DFT results

Calculations on Al4 Ir1 Ni1 Pt2 (#25) with PBEsol yield a V/N of 13.5 Å^3/atom.
Calculations on Hf1 Li2 O6 W1 (#146) with PBE yield a computed E_g^dir of 3.146 eV.
With PBEsol, we obtain for ε-Ti2N (P42/mnm) an electronic DOS in a window of about ±0.2 eV centered on the Fermi energy of 0.476 states/eV per atom.
With SCAN, we obtain for Ag1 Co1 Cu1 In1 (#216) (at 10 GPa) a total magnetic moment per atom of 0.41 μB per atom.
With SevenNet-l3i5 (machine-learned potential), we obtain for La1 Pb2 Ru3 (#191) a shear modulus (VRH average) of 26.66 GPa, a VRH Young's modulus of 74.76 GPa, a stiffness matrix element C11 of 151.3 GPa, a stiffness matrix element C12 of 115.0 GPa, a stiffness matrix element C13 of 107.0 GPa and a stiffness matrix element C33 of 184.8 GPa.
With r2SCAN+rVV10, we obtain for NiAs-type nickel bismuthide an electronic DOS in a window of about ±0.2 eV centered on the Fermi energy of 0.612 states/eV per atom and a ⟨v_F⟩ of 6.412 10⁵ m/s.
Calculations on C1 N3 Ti4 (#166) with SevenNet-0 (machine-learned potential) yield a ΔH_f of -1.59 eV atom⁻¹.
With revPBE, we obtain for Tl3VSe4 (I-43m) an effective mass of electrons of 1.64 m₀.
Calculations on Ag1 Cr2 Cu1 S8 Ti2 (#44) (+3% uniaxial strain along [100]) with HSE06 yield a computed energy band gap of 0.60 eV.
With PBEsol, we obtain for C2 Ge1 Si3 (#8) (-1.6% biaxial strain in the (001) plane) a lattice parameter a of 14.31 Å, a b of 3.083 Å, a density ρ of 3.934 g/cc, a mean nearest-neighbour (NN) spacing of 1.967 Å and a minimum first-shell coordination distance d_min of C of 1.872 Å.
With PBE, we obtain for Ag2TaNbO6 (C2) a V/N of 16.7 Å^3/atom.
Calculations on Hf1 Li8 O6 (#148) (+1.2% biaxial strain in the (11-20) plane) with PBE yield a computed E_g^dir of 5.638 eV.
Calculations on antifluorite dirhodium phosphide with rSCAN yield an electronic DOS in a window of about ±0.2 eV centered on the Fermi energy of 0.314 states/eV per atom and a ⟨v_F⟩ of 8.731 10⁵ m/s.
Calculations on NbMoO5 (Amm2) with PBEsol yield a ΔH_f of -2.36 eV atom⁻¹.
Calculations on niobium monophosphide (NbP) (#62) (+2.4% biaxial strain in the (100) plane) with PBEsol yield a lattice parameter a of 5.838 Å, a b of 3.375 Å, a lattice constant c of 6.603 Å, a density ρ of 6.324 g/cc, a mean nearest-neighbour (NN) spacing of 2.492 Å and a minimum first-shell coordination distance d_min of Nb of 2.492 Å. As measured, unstrained NbP (α) has a density of 6.4 g/cm³ (X-ray).
With PBE, we obtain for Li3AgCl3Br (I4mm) (+1% uniaxial strain along [110]) a computed E_g^dir of 3.236 eV.